Calculations on HfFe2In in P4/mmm with WC (remark: doubtful: it includes the strain energy of another functional's geometry) yield a formation enthalpy of 0.00 eV atom⁻¹. Calculations on trigonal VSn2PtS8 in P-3m1 (ferromagnetic) with TM (remark: doubtful: it includes the strain energy of another functional's geometry) yield a formation enthalpy of -0.58 eV atom⁻¹. With DFT-PBEsol, we obtain for monoclinic InPd2SnBi in C2/m a formation enthalpy of -0.37 eV atom⁻¹. Calculations on FePdNi6 in P4/mmm with PET-OMat-S (machine-learned potential) yield a formation enthalpy of -0.03 eV atom⁻¹.